r2SCAN run on CuNi3O6 (copper nickel oxide) (Cmmm, #65) (remark: only rough, in a semimetal) finished: intermediate-to-maximum principal plasma frequency ratio = 0.94
r2SCAN run on Mn3GeC (I4/mcm, #140) finished: intermediate-to-maximum principal plasma frequency ratio = 1, integrated solar absorptance A_sol of an optically flat surface = 45 %, luminous transmittance in daylight (200 nm film) = 0.00 %, plasmonic quality factor −ε1/ε2 at 555 nm = 0.00, 555 nm reflectivity = 52 %, reflectance difference between polarizations at 555 nm = 3 points
r2SCAN run on intermetallic Ta3Ir4Al (P4/mmm, #123) finished: intermediate-to-maximum principal plasma frequency ratio = 1, integrated solar absorptance A_sol of an optically flat surface = 47 %, luminous transmittance in daylight (200 nm film) = 0.00 %, plasmonic quality factor −ε1/ε2 at 555 nm = 0.00, 555 nm reflectivity = 51 %, reflectance difference between polarizations at 555 nm = 4 points
r2SCAN run on NbVInC (niobium vanadium indium carbide) (P-3m1, #164) finished: intermediate-to-maximum principal plasma frequency ratio = 1, integrated solar absorptance A_sol of an optically flat surface = 47 %, luminous transmittance in daylight (10 nm film) = 23 %, plasmonic quality factor −ε1/ε2 at 633 nm = 0.00, 633 nm reflectivity = 49 %, reflectance difference between polarizations at 633 nm = 3 points
r²SCAN+rVV10 run on intermetallic MgNiIn4 (Cmcm, #63) finished: intermediate-to-maximum principal plasma frequency ratio = 0.86, integrated solar absorptance A_sol of an optically flat surface = 27 %, luminous transmittance in daylight (10 nm film) = 14 %, plasmonic quality factor −ε1/ε2 at 633 nm = 0.54, 633 nm reflectivity = 72 %, reflectance difference between polarizations at 633 nm = 6 points
r2SCAN run on intermetallic Mg4AuHg (Pmc21, #26) finished: intermediate-to-maximum principal plasma frequency ratio = 0.92, integrated solar absorptance A_sol of an optically flat surface = 21 %, luminous transmittance in daylight (10 nm film) = 21 %, plasmonic quality factor −ε1/ε2 at 633 nm = 1.12, 633 nm reflectivity = 77 %, reflectance difference between polarizations at 633 nm = 3 points
r2SCAN run on manganese tetraboride (Pnnm, #58) finished: intermediate-to-maximum principal plasma frequency ratio = 0.91, integrated solar absorptance A_sol of an optically flat surface = 57 %, luminous transmittance in daylight (10 nm film) = 27 %, plasmonic quality factor −ε1/ε2 at 633 nm = 0.00, 633 nm reflectivity = 44 %, reflectance difference between polarizations at 633 nm = 10 points
r2SCAN run on Ta4GeC2 (Cmcm, #63) finished: intermediate-to-maximum principal plasma frequency ratio = 0.87, integrated solar absorptance A_sol of an optically flat surface = 41 %, luminous transmittance in daylight (10 nm film) = 19 %, plasmonic quality factor −ε1/ε2 at 633 nm = 0.00, 633 nm reflectivity = 56 %, reflectance difference between polarizations at 633 nm = 7 points
r2SCAN run on TmTaSi (thulium tantalum silicide) (P4/nmm, #129) finished: intermediate-to-maximum principal plasma frequency ratio = 1, integrated solar absorptance A_sol of an optically flat surface = 50 %, luminous transmittance in daylight (200 nm film) = 0.00 %, plasmonic quality factor −ε1/ε2 at 555 nm = 0.00, 555 nm reflectivity = 47 %, reflectance difference between polarizations at 555 nm = 3 points
r²SCAN+rVV10 run on intermetallic TiTaMo (C2/m, #12) finished: intermediate-to-maximum principal plasma frequency ratio = 0.86, integrated solar absorptance A_sol of an optically flat surface = 37 %, luminous transmittance in daylight (10 nm film) = 20 %, plasmonic quality factor −ε1/ε2 at 633 nm = 0.04, 633 nm reflectivity = 57 %, reflectance difference between polarizations at 633 nm = 3 points
r2SCAN run on La6Rh3Pd (P21/m) finished: intermediate-to-maximum principal plasma frequency ratio = 0.91, integrated solar absorptance A_sol of an optically flat surface = 46 %, luminous transmittance in daylight (10 nm film) = 30 %, plasmonic quality factor −ε1/ε2 at 633 nm = 0.00, 633 nm reflectivity = 48 %, reflectance difference between polarizations at 633 nm = 1 points
r2SCAN run on Ti3Pt (Pm-3n) finished: intermediate-to-maximum principal plasma frequency ratio = 0.95, integrated solar absorptance A_sol of an optically flat surface = 37 %, luminous transmittance in daylight (10 nm film) = 21 %, plasmonic quality factor −ε1/ε2 at 633 nm = 0.41, 633 nm reflectivity = 67 %, reflectance difference between polarizations at 633 nm = 0 points
r²SCAN+rVV10 run on ThZnGe2 (I4/mmm) finished: intermediate-to-maximum principal plasma frequency ratio = 1, integrated solar absorptance A_sol of an optically flat surface = 45 %, luminous transmittance in daylight (10 nm film) = 18.1 %
r2SCAN run on Er2Mo2C3 (erbium molybdenum carbide) (C2/m, #12) finished: intermediate-to-maximum principal plasma frequency ratio = 0.85, integrated solar absorptance A_sol of an optically flat surface = 48 %, luminous transmittance in daylight (200 nm film) = 0.00 %, plasmonic quality factor −ε1/ε2 at 555 nm = 0.00, 555 nm reflectivity = 45 %, reflectance difference between polarizations at 555 nm = 11 points
r2SCAN run on intermetallic Li4Pd3 (I4/mmm, #139) finished: intermediate-to-maximum principal plasma frequency ratio = 1, integrated solar absorptance A_sol of an optically flat surface = 31 %, plasmonic quality factor −ε1/ε2 at 1064 nm = 2.38, 1064 nm reflectivity = 86 %, reflectance difference between polarizations at 1064 nm = 0 points
r2SCAN run on Sc3SnN (scandium tin nitride) (Pm-3m, #221) finished: intermediate-to-maximum principal plasma frequency ratio = 1, integrated solar absorptance A_sol of an optically flat surface = 53 %, luminous transmittance in daylight (200 nm film) = 0.00 %, plasmonic quality factor −ε1/ε2 at 555 nm = 0.00, 555 nm reflectivity = 32 %, reflectance difference between polarizations at 555 nm = 0 points
r2SCAN run on L10 CoPt finished: intermediate-to-maximum principal plasma frequency ratio = 1, integrated solar absorptance A_sol of an optically flat surface = 32 %, luminous transmittance in daylight (10 nm film) = 16 %, plasmonic quality factor −ε1/ε2 at 300 nm = 0.53, 300 nm reflectivity = 54 %, reflectance difference between polarizations at 300 nm = 0 points
r2SCAN run on Cu3Au-type Zr3In finished: intermediate-to-maximum principal plasma frequency ratio = 1, integrated solar absorptance A_sol of an optically flat surface = 38 %, luminous transmittance in daylight (10 nm film) = 21 %, plasmonic quality factor −ε1/ε2 at 633 nm = 0.07, 633 nm reflectivity = 56 %, reflectance difference between polarizations at 633 nm = 0 points
r2SCAN run on LaMnPN (P4/nmm) finished: intermediate-to-maximum principal plasma frequency ratio = 1, integrated solar absorptance A_sol of an optically flat surface = 65 %, luminous transmittance in daylight (10 nm film) = 54 %, plasmonic quality factor −ε1/ε2 at 633 nm = 0.00, 633 nm reflectivity = 31 %, reflectance difference between polarizations at 633 nm = 9 points
r²SCAN+rVV10 run on Ti2GaN (titanium gallium nitride) (P63/mmc, #194) finished: intermediate-to-maximum principal plasma frequency ratio = 1, integrated solar absorptance A_sol of an optically flat surface = 45 %, luminous transmittance in daylight (10 nm film) = 19 %, plasmonic quality factor −ε1/ε2 at 633 nm = 0.00, 633 nm reflectivity = 50 %, reflectance difference between polarizations at 633 nm = 6 points
r2SCAN run on LaCr2Si2C (P4/mmm, #123) finished: intermediate-to-maximum principal plasma frequency ratio = 1, integrated solar absorptance A_sol of an optically flat surface = 48 %, luminous transmittance in daylight (10 nm film) = 25 %, plasmonic quality factor −ε1/ε2 at 633 nm = 0.00, 633 nm reflectivity = 47 %, reflectance difference between polarizations at 633 nm = 5 points
r2SCAN run on Ti5Mn7 (P-3m1) finished: intermediate-to-maximum principal plasma frequency ratio = 1, integrated solar absorptance A_sol of an optically flat surface = 41 %, luminous transmittance in daylight (10 nm film) = 20 %, plasmonic quality factor −ε1/ε2 at 633 nm = 0.03, 633 nm reflectivity = 58 %, reflectance difference between polarizations at 633 nm = 4 points
r²SCAN+rVV10 run on PaAs2 (protactinium arsenide) (P4/nmm, #129) finished: intermediate-to-maximum principal plasma frequency ratio = 1, integrated solar absorptance A_sol of an optically flat surface = 47 %, luminous transmittance in daylight (10 nm film) = 16 %, plasmonic quality factor −ε1/ε2 at 633 nm = 0.00, 633 nm reflectivity = 53 %, reflectance difference between polarizations at 633 nm = 0 points
r2SCAN run on intermetallic ScAuAl2 (Cmcm, #63) finished: intermediate-to-maximum principal plasma frequency ratio = 0.92, integrated solar absorptance A_sol of an optically flat surface = 44 %, luminous transmittance in daylight (10 nm film) = 19 %, plasmonic quality factor −ε1/ε2 at 633 nm = 0.00, 633 nm reflectivity = 56 %, reflectance difference between polarizations at 633 nm = 10 points
r²SCAN+rVV10 run on intermetallic ZrPd2 (Immm, #71) finished: intermediate-to-maximum principal plasma frequency ratio = 0.99, integrated solar absorptance A_sol of an optically flat surface = 51 %, luminous transmittance in daylight (10 nm film) = 36 %, plasmonic quality factor −ε1/ε2 at 633 nm = 0.00, 633 nm reflectivity = 38 %, reflectance difference between polarizations at 633 nm = 3 points
r2SCAN run on Ti3SnO (titanium tin oxide) (Cmcm, #63) finished: intermediate-to-maximum principal plasma frequency ratio = 0.85, integrated solar absorptance A_sol of an optically flat surface = 43 %, luminous transmittance in daylight (10 nm film) = 26 %, plasmonic quality factor −ε1/ε2 at 633 nm = 0.04, 633 nm reflectivity = 54 %, reflectance difference between polarizations at 633 nm = 7 points
r2SCAN run on Hf4Al2CN (P-3m1, #164) finished: intermediate-to-maximum principal plasma frequency ratio = 1, integrated solar absorptance A_sol of an optically flat surface = 48 %, luminous transmittance in daylight (10 nm film) = 29 %, plasmonic quality factor −ε1/ε2 at 633 nm = 0.00, 633 nm reflectivity = 45 %, reflectance difference between polarizations at 633 nm = 5 points
r²SCAN+rVV10 run on NbMoC (Fdd2) finished: intermediate-to-maximum principal plasma frequency ratio = 0.89, integrated solar absorptance A_sol of an optically flat surface = 41 %, luminous transmittance in daylight (10 nm film) = 19 %, plasmonic quality factor −ε1/ε2 at 633 nm = 0.00, 633 nm reflectivity = 54 %, reflectance difference between polarizations at 633 nm = 3 points
r2SCAN run on Fe7Ni (Im-3m) finished: intermediate-to-maximum principal plasma frequency ratio = 1, integrated solar absorptance A_sol of an optically flat surface = 37 %, luminous transmittance in daylight (10 nm film) = 24 %, plasmonic quality factor −ε1/ε2 at 633 nm = 0.19, 633 nm reflectivity = 57 %, reflectance difference between polarizations at 633 nm = 0 points
r²SCAN+rVV10 run on Sc3Zr2Sb3 (scandium zirconium antimonide) (P63/mcm, #193) finished: intermediate-to-maximum principal plasma frequency ratio = 0.68, integrated solar absorptance A_sol of an optically flat surface = 50 %, luminous transmittance in daylight (10 nm film) = 34 %, plasmonic quality factor −ε1/ε2 at 633 nm = 0.00, 633 nm reflectivity = 42 %, reflectance difference between polarizations at 633 nm = 4 points
r2SCAN run on Zr5Si3C (P63/mcm, #193) finished: intermediate-to-maximum principal plasma frequency ratio = 0.61, integrated solar absorptance A_sol of an optically flat surface = 50 %, luminous transmittance in daylight (10 nm film) = 22 %, plasmonic quality factor −ε1/ε2 at 633 nm = 0.00, 633 nm reflectivity = 46 %, reflectance difference between polarizations at 633 nm = 3 points
r2SCAN run on SrNiO3 (Pm-3m) finished: intermediate-to-maximum principal plasma frequency ratio = 1, integrated solar absorptance A_sol of an optically flat surface = 42 %, luminous transmittance in daylight (200 nm film) = 0.00 %, plasmonic quality factor −ε1/ε2 at 555 nm = 0.92, 555 nm reflectivity = 55 %, reflectance difference between polarizations at 555 nm = 0 points